First-principles data

P_Si substitutional defect at the coincidence-site interface of tetragonal-phase WSi2(110) and Ta-terminated WC-structured TaN(0001) (solute substitution for Si at a distance of 3.4 Å from the interface plane, one solute per 0.71 nm², 4:9 surface-cell coincidence, 0.2° rotation, strain on TaN 3.1% and 2.3%) was studied in r2SCAN (remark: not checked against measurements; an idealized interface, with no sites tried inside the TaN), where its energy change on moving the solute from a substitutional site in bulk WSi2 to the segregation site equals -0.20 eV. Within r2SCAN, S substituted for Si at the (211) twin boundary of C11b-type WSi2 (Si substitutional site, 2.0 Å off the boundary plane, 1 solute/0.85 nm²) (remark: not checked against measurements) is found to have an energy change on moving the solute from a substitutional site in bulk WSi2 to the segregation site of -0.16 eV.